DFT results

monoclinic hafnium oxide (space group P2₁/c, No. 14), defect pair of an oxygen vacancy defect and substitutional silicon on the hafnium site, charge 0, on the O site with 3 Hf at 2.04 to 2.14 Å, atom: Hf with 6 O at 2.01 to 2.16 Å, 2.2 Å from the defect
functional: r2SCAN ΔSCF
remark: such values missed their lab check, which had only other elements; the frozen core may make Hf's shifts 10 to 20% too large
core-level Hf 4f binding-energy shift (relative to the perfect crystal): 0.21 eV
initial-state part of the Hf 4f shift (relative to the perfect crystal): 0.35 eV
final-state (screening) part of the Hf 4f shift (relative to the perfect crystal): -0.14 eV

amorphous SiO₂ with an amorphous HfO₂ overlayer, Hf atom (bonded to 7 O at 2.06 to 2.33 Å; 3.3 Å into the amorphous HfO2 from the interface) in a stack
functional: PBEsol ΔSCF on HSE06 geometries
remark: atoms' shifts narrowly missed their lab check; one small model of the interface; the frozen core made Hf's shifts 21% too large in test molecules
core-level Hf 4f binding-energy shift (relative to the mean line inside the amorphous HfO2): 0.21 eV
initial-state part of the Hf 4f shift (relative to the mean line inside the amorphous HfO2): 0.21 eV
final-state (screening) part of the Hf 4f shift (relative to the mean line inside the amorphous HfO2): 0.00 eV

monoclinic HfO2(010) between TiN(001) electrodes with 3.7 more O per nm², Hf atom (bonded to 6 O at 2.04 to 2.16 Å; 3.4 Å into the monoclinic HfO2(010) from the electrode's outer plane) in a stack
functional: r2SCAN ΔSCF
remark: atoms' shifts narrowly missed their lab check; one small model of the interface; a final state screened by an electron from the metal, up to 1 eV under the poorly screened one; the shift's zero is unsure by a few tenths of an eV; the frozen core made Hf's shifts 21% too large in test molecules
core-level Hf 4f binding-energy shift (relative to the mean line 3 to 5.5 Å from the metal in the monoclinic HfO2(010)): 0.04 eV